Within transition-state theory on PBE0-D3(BJ), the gas-phase reaction Zr(NMe2)3(OtBu) → Zr(NMe2)3(OH) + Me2C=CH2 (remark: not checked against measurements) is found to have a log10(k∞/s⁻¹) at 200 °C of -14.2, a log10(k∞/s⁻¹) at 300 °C of -9.3 and a log10(k∞/s⁻¹) at 400 °C of -5.8.

the gas-phase reaction ZnCl(OtBu) → ZnCl(OH) + Me2C=CH2 was studied in transition-state theory on r2SCAN-D4//PBE0-D3(BJ) (remark: not checked against measurements), where its log10(k∞/s⁻¹) at 200 °C equals -10.6, its log10(k∞/s⁻¹) at 300 °C equals -6.3 and its log10(k∞/s⁻¹) at 400 °C equals -3.2.

the gas-phase reaction AsH2(OiPr) → AsH3 + Me2CO was studied in transition-state theory on CCSD(T)//PBE0-D3(BJ) (remark: not checked against measurements), where its log10(k∞/s⁻¹) at 200 °C equals -17.5, its log10(k∞/s⁻¹) at 300 °C equals -12.1 and its log10(k∞/s⁻¹) at 400 °C equals -8.3.

the gas-phase reaction S(OEt)2 → S(OH)(OEt) + C2H4 was studied in transition-state theory on r2SCAN-D4//ωB97M-V (remark: not checked against measurements), where its log10(k∞/s⁻¹) at 200 °C equals -8.8, its log10(k∞/s⁻¹) at 300 °C equals -4.8 and its log10(k∞/s⁻¹) at 400 °C equals -2.0.

Within transition-state theory on ωB97M(2)//PBE0-D3(BJ), the gas-phase reaction AlMe2(iPr) → AlHMe2 + propene (remark: not checked against measurements) is found to have a log10(k∞/s⁻¹) at 200 °C of -2.5, a log10(k∞/s⁻¹) at 300 °C of 0.1 and a log10(k∞/s⁻¹) at 400 °C of 2.0.

Within transition-state theory on PBE0-D3(BJ), the gas-phase reaction ZrCl3(NiPr2) → ZrHCl3 + iPrN=CMe2 (remark: not checked against measurements; the saddle lies below the separated products) is found to have a log10(k∞/s⁻¹) at 200 °C of -5.8, a log10(k∞/s⁻¹) at 300 °C of -2.4 and a log10(k∞/s⁻¹) at 400 °C of 0.0.

Within transition-state theory on r2SCAN-D4//PBE0-D3(BJ), the gas-phase reaction SbH2(NH2) → SbH + NH3 (remark: not checked against measurements; the products need a change of spin) is found to have a log10(k∞/s⁻¹) at 200 °C of -6.4, a log10(k∞/s⁻¹) at 300 °C of -3.0 and a log10(k∞/s⁻¹) at 400 °C of -0.5.

Within transition-state theory on ωB97M(2)//PBE0-D3(BJ), the gas-phase reaction Mg(OEt)2 → Mg(OH)(OEt) + C2H4 (remark: not checked against measurements) is found to have a log10(k∞/s⁻¹) at 200 °C of -15.4, a log10(k∞/s⁻¹) at 300 °C of -10.3 and a log10(k∞/s⁻¹) at 400 °C of -6.7.

the gas-phase reaction SiH3(OtBu) → SiH2 + tBuOH was studied in transition-state theory on ωB97M-V//PBE0-D3(BJ) (remark: not checked against measurements), where its log10(k∞/s⁻¹) at 200 °C equals -21.4, its log10(k∞/s⁻¹) at 300 °C equals -15.3 and its log10(k∞/s⁻¹) at 400 °C equals -11.0.

the gas-phase reaction ZnH(OiPr) → Zn + iPrOH was studied in transition-state theory on ωB97M(2)//PBE0-D3(BJ) (remark: not checked against measurements), where its log10(k∞/s⁻¹) at 200 °C equals -16.2, its log10(k∞/s⁻¹) at 300 °C equals -10.9 and its log10(k∞/s⁻¹) at 400 °C equals -7.2.

Within transition-state theory on ωB97M-V//PBE0-D3(BJ), the gas-phase reaction Sb(NiPr2)3 → Sb(NHiPr)(NiPr2)2 + propene (remark: not checked against measurements) is found to have a log10(k∞/s⁻¹) at 200 °C of -16.7, a log10(k∞/s⁻¹) at 300 °C of -11.5 and a log10(k∞/s⁻¹) at 400 °C of -7.8.

the gas-phase reaction NbHCl4 → NbCl3 + HCl was studied in transition-state theory on CCSD(T)//ωB97M-V (remark: not checked against measurements; the products need a change of spin), where its log10(k∞/s⁻¹) at 200 °C equals -6.3, its log10(k∞/s⁻¹) at 300 °C equals -2.8 and its log10(k∞/s⁻¹) at 400 °C equals -0.2.